Simulation summary

DFT-LDA predicts that Hf0.5Zr0.5O2:Sr (Pca2₁, 6.25% cation-site substitution, 3.12% of O sites vacant for charge balance) (0% biaxially strained (111) film, disorder represented by a single Hf15Zr15Sr2O62 SQS, concerted polarization flip via Pbcm as the oxygens pass between cations from one side of their plane to the other) (remark: the same calculation in r2SCAN+rVV10 missed its lab check; real films switch at far lower fields) has an intrinsic coercive field from the path's steepest slope (forward) of 18.8 MV/cm and an intrinsic coercive field from the path's steepest slope (backward) of 17.8 MV/cm.
r2SCAN meta-GGA gives HfO2:Ca (Pca2₁, 6.25% cation-site substitution, 3.12% of O sites vacant for charge balance) ((111)-oriented film at +2% epitaxial strain, biaxial, one Hf30Ca2O62 special quasirandom structure, uniform switching in which polar layers become spacers and vice versa) (remark: the same calculation in r2SCAN+rVV10 missed its lab check; real films switch at far lower fields) an intrinsic coercive field from the path's steepest slope (forward) of 7.5 MV/cm and an intrinsic coercive field from the path's steepest slope (backward) of 5.5 MV/cm.
DFT (PBEsol) predicts that HfO2:Y (Pca2₁, 6.25% cation-site substitution, 1.56% of O sites vacant for charge balance) ((111)-oriented film at +2% epitaxial strain, biaxial, one Hf30Y2O63 special quasirandom structure, uniform switching in which polar layers become spacers and vice versa) (remark: the same calculation in r2SCAN+rVV10 missed its lab check; another path to the same state is lower; real films switch at far lower fields) has an intrinsic coercive field from the path's steepest slope (forward) of 16.0 MV/cm and an intrinsic coercive field from the path's steepest slope (backward) of 12.9 MV/cm.
r2SCAN+rVV10 gives Ca,Nb-codoped polar orthorhombic ZrO2 (Pca2₁) with 3.12% Ca and 6.25% Nb on the cation sites (zero pressure, single Zr29Nb2CaO64 SQS realization, uniform (no nucleation or domain walls) switching through the tetragonal phase) (remark: this method missed its lab check; real films switch at far lower fields) an intrinsic coercive field from the path's steepest slope (forward) of 10.2 MV/cm and an intrinsic coercive field from the path's steepest slope (backward) of 9.6 MV/cm.
DFT (PBEsol) predicts that wurtzite ZnO:Y with 8.33% cation-site substitution and 4.17% of cation sites vacant for charge compensation (zero pressure, single Zn42Y4O48 SQS realization, uniform (no nucleation or domain walls) switching through the layered hexagonal structure) (remark: the same calculation in r2SCAN+rVV10 missed its lab check; real films switch at far lower fields) has an intrinsic coercive field from the path's steepest slope (forward) of 16.1 MV/cm and an intrinsic coercive field from the path's steepest slope (backward) of 17.3 MV/cm.
DFT-LDA gives ZrO2:La (Pca2₁, 6.25% cation-site substitution, 1.56% of O sites vacant for charge balance) (+1% biaxially strained (001) film, disorder represented by a single Zr30La2O63 SQS, concerted polarization flip via Pbcm as the oxygens pass between cations from one side of their plane to the other) (remark: the same calculation in r2SCAN+rVV10 missed its lab check; real films switch at far lower fields) an intrinsic coercive field from the path's steepest slope (forward) of 14.5 MV/cm and an intrinsic coercive field from the path's steepest slope (backward) of 14.3 MV/cm.
r2SCAN meta-GGA gives Y,V-codoped polar orthorhombic HfO2 (Pca2₁) with 6.25% Y and 6.25% V on the cation sites (fully relaxed at zero stress, one Hf28Y2V2O64 special quasirandom structure, uniform switching path that exchanges the polar and spacer layers) (remark: the same calculation in r2SCAN+rVV10 missed its lab check; another path to the same state is lower; real films switch at far lower fields) an intrinsic coercive field from the path's steepest slope (forward) of 9.0 MV/cm and an intrinsic coercive field from the path's steepest slope (backward) of 14.2 MV/cm.
DFT-LDA predicts that cation–anion codoped Pca2₁ HfO2 (Gd on 12.5% of cation sites, F on 6.25% of anion sites) (zero pressure, single Hf28Gd4O60F4 SQS realization, uniform (no nucleation or domain walls) switching through the tetragonal phase) (remark: the same calculation in r2SCAN+rVV10 missed its lab check; real films switch at far lower fields) has an intrinsic coercive field from the path's steepest slope (forward) of 16.3 MV/cm and an intrinsic coercive field from the path's steepest slope (backward) of 13.8 MV/cm.
DFT-LDA gives In and Gd co-doped wurtzite AlN (12.5% and 12.5% of cation sites, respectively) (zero pressure, single Al36In6Gd6N48 SQS realization, uniform (no nucleation or domain walls) switching through the layered hexagonal structure) (remark: the same calculation in r2SCAN+rVV10 missed its lab check; real films switch at far lower fields) an intrinsic coercive field from the path's steepest slope (forward) of 27.3 MV/cm and an intrinsic coercive field from the path's steepest slope (backward) of 27.1 MV/cm.
DFT-LDA predicts that polar orthorhombic (Pca21) HfO2 with Se on 3.12% of the anion sites (unclamped Hf32O62Se2 supercell, homogeneous polarization inversion that interconverts the polar and nonpolar layers) (remark: the same calculation in r2SCAN+rVV10 missed its lab check; real films switch at far lower fields) has an intrinsic coercive field from the path's steepest slope (forward) of 20.4 MV/cm and an intrinsic coercive field from the path's steepest slope (backward) of 11.8 MV/cm.
DFT-LDA gives Hf0.5Zr0.5O2:Mg (Pca2₁, 3.12% cation-site substitution, 1.56% of O sites vacant for charge balance) (+1% biaxially strained (001) film, disorder represented by a single Zr16Hf15MgO63 SQS, concerted polarization flip via Pbcm as the oxygens pass between cations from one side of their plane to the other) (remark: the same calculation in r2SCAN+rVV10 missed its lab check; real films switch at far lower fields) an intrinsic coercive field from the path's steepest slope (forward) of 16.0 MV/cm and an intrinsic coercive field from the path's steepest slope (backward) of 16.0 MV/cm.
DFT-LDA predicts that Hf0.5Zr0.5O2:Er (Pca2₁, 6.25% cation-site substitution, 1.56% of O sites vacant for charge balance) (0% biaxially strained (111) film, disorder represented by a single Hf15Zr15Er2O63 SQS, concerted polarization flip via Pbcm as the oxygens pass between cations from one side of their plane to the other) (remark: the same calculation in r2SCAN+rVV10 missed its lab check; real films switch at far lower fields) has an intrinsic coercive field from the path's steepest slope (forward) of 18.8 MV/cm and an intrinsic coercive field from the path's steepest slope (backward) of 17.4 MV/cm.
r2SCAN+rVV10 predicts that cation–anion codoped Pca2₁ ZrO2 (V on 12.5% of cation sites, N on 6.25% of anion sites) (fully relaxed at zero stress, one Zr28V4O60N4 special quasirandom structure, uniform switching path that exchanges the polar and spacer layers) (remark: this method missed its lab check; the polar phase is strongly distorted; a more distorted form of the stress-free polar phase is lower; real films switch at far lower fields) has an intrinsic coercive field from the path's steepest slope (forward) of 6.7 MV/cm and an intrinsic coercive field from the path's steepest slope (backward) of 0.7 MV/cm.
r2SCAN+rVV10 predicts that cation–anion codoped Pca2₁ HfO2 (Y on 3.12% of cation sites, H on 1.56% of anion sites) (fully relaxed at zero stress, one Hf31YO63H special quasirandom structure, uniform switching path that exchanges the polar and spacer layers) (remark: this method missed its lab check; another path to the same state is lower; real films switch at far lower fields) has an intrinsic coercive field from the path's steepest slope (forward) of 17.7 MV/cm and an intrinsic coercive field from the path's steepest slope (backward) of 16.2 MV/cm.
DFT-LDA predicts that wurtzite Zn0.67Mg0.33O:Ga with 8.33% cation-site substitution and 4.17% of cation sites vacant for charge compensation (zero pressure, single Zn26Mg16Ga4O48 SQS realization, uniform (no nucleation or domain walls) switching through the layered hexagonal structure) (remark: the same calculation in r2SCAN+rVV10 missed its lab check; real films switch at far lower fields) has an intrinsic coercive field from the path's steepest slope (forward) of 5.8 MV/cm and an intrinsic coercive field from the path's steepest slope (backward) of 4.7 MV/cm.
DFT-LDA gives polar orthorhombic (Pca21) ZrO2 with Ga on 6.25% of the cation sites and compensating vacancies on 1.56% of the O sites ((001) film at +3% biaxial strain, one quasi-random Zr30Ga2O63 cell, uniform polarization reversal with oxygen crossing the cation planes, through Pbcm) (remark: the same calculation in r2SCAN+rVV10 missed its lab check; the polar phase is strongly distorted; real films switch at far lower fields) an intrinsic coercive field from the path's steepest slope (forward) of 15.7 MV/cm and an intrinsic coercive field from the path's steepest slope (backward) of 14.4 MV/cm.
r2SCAN meta-GGA predicts that wurtzite AlN with Zn on 16.7% of the cation sites and Zr on 16.7% of the cation sites ((0001) film at +1% biaxial strain, one quasi-random Al32Zn8Zr8N48 cell, uniform polarization reversal through the layered hexagonal structure) (remark: the same calculation in r2SCAN+rVV10 missed its lab check; real films switch at far lower fields) has an intrinsic coercive field from the path's steepest slope (forward) of 23.7 MV/cm and an intrinsic coercive field from the path's steepest slope (backward) of 23.4 MV/cm.
DFT-LDA gives polar orthorhombic (Pca21) HfO2 with La on 12.5% of the cation sites and compensating vacancies on 3.12% of the O sites, with the dopants filling adjacent cation planes in turn, normal to the polar phase's b axis (stress-free, Hf28La4O62 cell, uniform polarization reversal with oxygen crossing the cation planes, through Pbcm) (remark: the same calculation in r2SCAN+rVV10 missed its lab check; includes an atom's hop to another site; real films switch at far lower fields) an intrinsic coercive field from the path's steepest slope (forward) of 23.9 MV/cm and an intrinsic coercive field from the path's steepest slope (backward) of 16.0 MV/cm.
DFT-LDA gives wurtzite ZnO:La with 8.33% cation-site substitution and 4.17% of cation sites vacant for charge compensation (zero pressure, single Zn42La4O48 SQS realization, uniform (no nucleation or domain walls) switching through the layered hexagonal structure) (remark: the same calculation in r2SCAN+rVV10 missed its lab check; real films switch at far lower fields) an intrinsic coercive field from the path's steepest slope (forward) of 16.1 MV/cm and an intrinsic coercive field from the path's steepest slope (backward) of 13.7 MV/cm.
DFT (PBEsol) predicts that ZrO2:Tb (Pca2₁, 6.25% cation-site substitution, 1.56% of O sites vacant for charge balance) (fully relaxed at zero stress, one Zr30Tb2O63 special quasirandom structure, uniform switching path that exchanges the polar and spacer layers) (remark: the same calculation in r2SCAN+rVV10 missed its lab check; real films switch at far lower fields) has an intrinsic coercive field from the path's steepest slope (forward) of 5.1 MV/cm and an intrinsic coercive field from the path's steepest slope (backward) of 5.0 MV/cm.
r2SCAN+rVV10 gives wurtzite AlN with Si on 6.25% of the cation sites and compensating vacancies on 2.08% of the cation sites ((0001) film at -3% biaxial strain, one quasi-random Al44Si3N48 cell, uniform polarization reversal through the layered hexagonal structure) (remark: this method missed its lab check; real films switch at far lower fields) an intrinsic coercive field from the path's steepest slope (forward) of 49.6 MV/cm and an intrinsic coercive field from the path's steepest slope (backward) of 49.8 MV/cm.
r2SCAN+rVV10 gives HfO2:Sc (Pca2₁, 6.25% cation-site substitution, 1.56% of O sites vacant for charge balance) (-3% biaxially strained (111) film, disorder represented by a single Hf30Sc2O63 SQS, concerted polarization flip via Pbcm as the oxygens pass between cations from one side of their plane to the other) (remark: this method missed its lab check; real films switch at far lower fields) an intrinsic coercive field from the path's steepest slope (forward) of 18.7 MV/cm and an intrinsic coercive field from the path's steepest slope (backward) of 18.7 MV/cm.
DFT (PBEsol) predicts that B4 GaN with 2.08% As occupancy of the anion site (σ = 0, Ga48N47As cell, uniform +P → layered hexagonal → −P switching) (remark: the same calculation in r2SCAN+rVV10 missed its lab check; real films switch at far lower fields) has an intrinsic coercive field from the path's steepest slope (forward) of 37.1 MV/cm and an intrinsic coercive field from the path's steepest slope (backward) of 37.2 MV/cm.
DFT-LDA gives ZrO2:Be (Pca2₁, 3.12% cation-site substitution, 1.56% of O sites vacant for charge balance) ((001)-oriented film at 0% epitaxial strain, biaxial, one Zr31BeO63 special quasirandom structure, uniform switching in which polar layers become spacers and vice versa) (remark: the same calculation in r2SCAN+rVV10 missed its lab check; real films switch at far lower fields) an intrinsic coercive field from the path's steepest slope (forward) of 6.7 MV/cm and an intrinsic coercive field from the path's steepest slope (backward) of 7.7 MV/cm.
r2SCAN+rVV10 gives polar orthorhombic HfO2 (No. 29) with 3.12% of the anions replaced by N and 1.56% of the O sites vacant to balance charge ((001) film, -2% biaxial strain, Hf32O61N2 supercell, uniform switching with polar and spacer layers exchanging roles) (remark: this method missed its lab check; real films switch at far lower fields) an intrinsic coercive field from the path's steepest slope (forward) of 16.9 MV/cm and an intrinsic coercive field from the path's steepest slope (backward) of 13.0 MV/cm.
DFT (PBEsol) predicts that wurtzite AlN containing 4.17 at.% neodymium relative to total cations (zero pressure, single Al46Nd2N48 SQS realization, uniform (no nucleation or domain walls) switching through the layered hexagonal structure) (remark: the same calculation in r2SCAN+rVV10 missed its lab check; real films switch at far lower fields) has an intrinsic coercive field from the path's steepest slope (forward) of 27.8 MV/cm and an intrinsic coercive field from the path's steepest slope (backward) of 28.5 MV/cm.
r2SCAN+rVV10 gives wurtzite BeO containing 16.7 at.% zinc relative to total cations (zero pressure, single Be40Zn8O48 SQS realization, uniform (no nucleation or domain walls) switching through the layered hexagonal structure) (remark: this method missed its lab check; real films switch at far lower fields) an intrinsic coercive field from the path's steepest slope (forward) of 43.3 MV/cm and an intrinsic coercive field from the path's steepest slope (backward) of 43.8 MV/cm.
r2SCAN meta-GGA predicts that polar orthorhombic (Pca21) HfO2 with Er on 6.25% of the cation sites and compensating vacancies on 1.56% of the O sites ((111) film at 0% biaxial strain, one quasi-random Hf30Er2O63 cell, uniform polarization reversal through the tetragonal structure) (remark: the same calculation in r2SCAN+rVV10 missed its lab check; real films switch at far lower fields) has an intrinsic coercive field from the path's steepest slope (forward) of 14.7 MV/cm and an intrinsic coercive field from the path's steepest slope (backward) of 13.4 MV/cm.
DFT (PBEsol) predicts that Ca and Hf co-doped wurtzite Al0.67Sc0.33N (4.17% and 4.17% of cation sites, respectively) (zero pressure, single Al28Sc16Hf2Ca2N48 SQS realization, uniform (no nucleation or domain walls) switching through the layered hexagonal structure) (remark: the same calculation in r2SCAN+rVV10 missed its lab check; real films switch at far lower fields) has an intrinsic coercive field from the path's steepest slope (forward) of 6.8 MV/cm and an intrinsic coercive field from the path's steepest slope (backward) of 5.7 MV/cm.
DFT (PBEsol) gives polar orthorhombic (Pca21) Hf0.5Zr0.5O2 with Zn on 3.12% of the cation sites and compensating vacancies on 1.56% of the O sites ((111) film at -2% biaxial strain, one quasi-random Zr16Hf15ZnO63 cell, uniform polarization reversal with the polar and spacer layers swapping roles) (remark: the same calculation in r2SCAN+rVV10 missed its lab check; real films switch at far lower fields) an intrinsic coercive field from the path's steepest slope (forward) of 9.3 MV/cm and an intrinsic coercive field from the path's steepest slope (backward) of 5.5 MV/cm.
DFT (PBEsol) gives Ge,Sn-codoped polar orthorhombic ZrO2 (Pca2₁) with 6.25% Ge and 6.25% Sn on the cation sites (fully relaxed, one Zr28Ge2Sn2O64 SQS, uniform shift-across (SA) switching path through Pbcm, O passing through the cation planes) (remark: the same calculation in r2SCAN+rVV10 missed its lab check; real films switch at far lower fields) an intrinsic coercive field from the path's steepest slope (forward) of 15.8 MV/cm and an intrinsic coercive field from the path's steepest slope (backward) of 16.5 MV/cm.
r2SCAN+rVV10 predicts that polar orthorhombic (Pca21) Hf0.5Zr0.5O2 with Sn on 6.25% of the cation sites ((111) film at -2% biaxial strain, one quasi-random Hf15Zr15Sn2O64 cell, uniform polarization reversal with the polar and spacer layers swapping roles) (remark: this method missed its lab check; real films switch at far lower fields) has an intrinsic coercive field from the path's steepest slope (forward) of 11.3 MV/cm and an intrinsic coercive field from the path's steepest slope (backward) of 10.8 MV/cm.